Calculated properties

Formula, Space group, Method, Result
Cu4ZnSi, "Cmcm, orthorhombic", DFT (r2SCAN), mean Bader charge (Cu) -0.09 e; mean Bader charge (Zn) 0.27 e; mean Bader charge (Si) 0.08 e
Ni6PtCu2, C2/m, DFT (r2SCAN), mean Bader charge (Ni) 0.07 e; mean Bader charge (Pt) -0.67 e; mean Bader charge (Cu) 0.12 e
ordered Sr0.5Ca0.5SnP, "P4mm, tetragonal", r²SCAN+rVV10, mean Bader charge (Sr) 1.43 e; mean Bader charge (Ca) 1.48 e; mean Bader charge (Sn) 0.09 e; mean Bader charge (P) -1.54 e
Ba2Al3Si2, "C2/m, monoclinic", DFT (r2SCAN), mean Bader charge (Ba) 1.18 e; mean Bader charge (Al) 0.50 e; mean Bader charge (Si) -1.94 e